Crystal; Symmetry; Theory; Result
Ag16Cu8SbO4(PO4)7; P1; HSE06 hybrid DFT; theoretical Eg^SOC 1.37 eV
Hf7AsO16; #1; HSE06 hybrid DFT; theoretical Eg^SOC 4.13 eV
Ca24PdSn3O32; Pm-3m; r2SCANh; "theoretical Eg^SOC 3.59 eV; calculated density 3.77 g/cm³; decomposition energy ΔEd (compound minus competing phases) 9 meV/atom"
Na11La3H8O6; #65; HSE06 hybrid DFT; "theoretical Eg^SOC 4.38 eV; decomposition energy ΔEd (compound minus competing phases) 48 meV/atom"
Ga7Ti8IrO28; #1; HSE06 hybrid DFT; "theoretical Eg^SOC 3.07 eV; calculated density 4.47 g/cm³; decomposition energy ΔEd (compound minus competing phases) 121 meV/atom"
Li13ScHf5N12; #157; HSE06 hybrid DFT; theoretical Eg^SOC 2.46 eV
Li2TlCa4InO8; #3; HSE06 hybrid DFT; theoretical Eg^SOC 3.36 eV
W9TeO30; #11; HSE06 hybrid DFT; "theoretical Eg^SOC 2.18 eV; calculated density 6.85 g/cm³; decomposition energy ΔEd (compound minus competing phases) 16 meV/atom"
PbZn31S32; #215; HSE06 hybrid DFT; theoretical Eg^SOC 2.31 eV
Cu15IrB16S32; P-4; r2SCANh; "theoretical Eg^SOC 1.44 eV; calculated density 4.32 g/cm³; decomposition energy ΔEd (compound minus competing phases) 40 meV/atom"
Ag31Au(SO4)8Te8; #146; HSEsol; "theoretical Eg^SOC 1.55 eV; calculated density 6.76 g/cm³; decomposition energy ΔEd (compound minus competing phases) -2 meV/atom"
Na7InCl8; #123; HSE06 hybrid DFT; theoretical Eg^SOC 3.14 eV